1. V_C near the interface of 4H-SiC with SiO2 on both polar c-plane faces, depth 0.6 Å in 4H-SiC from interface 2, C-face (000-1) 4H-SiC/SiO2, 4-fold Si-coordinated site: hybrid DFT (HSE06) (remark: one site in one model; the defect moves or rebonds away from this site; this method missed its lab check) thermodynamic transition level ε(+2/+1) relative to the 4H-SiC valence band maximum 1.42 eV, E_C − E(+2/+1) for 4H-SiC 1.72 eV, (+2/+1) charge transition level above the a-SiO2 VBM 3.77 eV, (+2/+1) charge transition level below the CBM of amorphous SiO2 3.70 eV, thermodynamic transition level ε(+1/0) relative to the 4H-SiC valence band maximum 1.91 eV, E_C − E(+1/0) for 4H-SiC 1.22 eV